First-principles data

crystal, space group, system, theory, remark, result, experimental value
BiCrF6, R-3, -, DFT-r2SCAN, -, computed widest gap near the Fermi level 2.941 eV; computed gap between filled and empty levels 2.941 eV, -
NaNiO6I, P312, "neutral I interstitial, 27-atom cell", DFT-r2SCAN, -, computed widest gap near the Fermi level 0.309 eV; computed gap between filled and empty levels 0.142 eV, -
NaBa2Ni3O6, Fmmm, "neutral barium vacancy (V_{Ba}) (8-fold site), 24-site supercell", DFT-HSE06, "doubtful: the cells may be in different spin or electronic states, so their differences needn't come from the stated change", computed widest gap near the Fermi level 0.598 eV; computed gap between filled and empty levels 0.570 eV; largest spin moment on one atom 0.776 μB, -
Mg2SnSiN4, I-42m, "aluminum at the silicon position (Al_{Si}), 1/5 substitution", r2SCAN+rVV10, -, computed widest gap near the Fermi level 1.889 eV; computed gap between filled and empty levels 0.000 eV, -
B6N5P, Pmm2, -, DFT-HSE06, -, computed widest gap near the Fermi level 1.268 eV; computed gap between filled and empty levels 1.268 eV, -
Ge3N4, I4_1/amd, "platinum at the germanium position (Pt_{Ge}) (6-fold site), 1/12 substitution", PBEsol+U, -, computed widest gap near the Fermi level 1.764 eV; computed gap between filled and empty levels 1.764 eV, -
Tl2CuAsO4, P2_1, -, DD-RSH-CAM, -, computed widest gap near the Fermi level 3.728 eV; computed gap between filled and empty levels 3.728 eV, -
Sr2ZnSi2O7, P-421m, -, HSE03, -, computed widest gap near the Fermi level 5.542 eV; computed gap between filled and empty levels 5.542 eV, -
FrNbOBr4, C2, -, DFT-PBEsol, -, computed widest gap near the Fermi level 1.812 eV; computed gap between filled and empty levels 1.812 eV, -
NaCrSe2, P-3m1, -, DFT-HSE06, -, computed widest gap near the Fermi level 1.421 eV; computed gap between filled and empty levels 1.421 eV; largest spin moment on one atom 3.166 μB, "NaCrSe2 (R-3m): ordered moment 2.36 μB (for Cr, powder neutron diffraction)"
FrBe2BO3F2, R32, "sulfur at the oxygen position (S_{O}), 1/12 substitution", DFT-HSE06, -, computed widest gap near the Fermi level 5.666 eV; computed gap between filled and empty levels 5.666 eV, -
MgCd2STe2, Cm, -, DD-RSH-CAM, -, computed widest gap near the Fermi level 2.115 eV; computed gap between filled and empty levels 2.115 eV, -